- BaTiV2O8 (P-3m1), conduction electrons: r2SCAN with spin–orbit coupling Seebeck coefficient at 300 K (doping 1e+18 per cm³) -596 μV/K, Seebeck coefficient at 300 K (doping 1e+19 per cm³) -399 μV/K, Seebeck coefficient at 300 K (doping 1e+20 per cm³) -214 μV/K, Seebeck coefficient at 300 K (doping 1e+21 per cm³) -75 μV/K